rev-vdW-DF2 with HSE06 band edges gives a titanium-on-boron substitution in h-boron nitride (space group #194) (Δμ_i = 0 for all elements, relative to the elemental phases) (remark: not converged with the cell's size; not checked against measurements) a defect formation energy with E_F halfway between the VBM and CBM of 3.19 eV and a lowest-formation-energy charge state at midgap of 1 e.
DFT-HSE06 predicts that a zinc-on-carbon substitution in 4H-silicon carbide (at the 2b position with 4 silicon neighbors averaging 1.88 Å away, atoms exchanged with the elements in their pure form) (remark: not checked against measurements) has a defect formation energy with E_F halfway between the VBM and CBM of 7.55 eV, a lowest-formation-energy charge state at midgap of 1 e, a defect formation energy ΔH_D,q (q = +4, E_F = E_V) of 4.09 eV, a defect formation energy ΔH_D,q (q = +3, E_F = E_V) of 4.49 eV, a defect formation energy ΔH_D,q (q = +2, E_F = E_V) of 5.08 eV and a defect formation energy ΔH_D,q (q = +1, E_F = E_V) of 5.99 eV.